{"compound": "monoclinic As6 La5 Lu1", "space_group": "C2/m", "method": "SevenNet-0 (machine-learned potential)", "bulk modulus [GPa]": 64}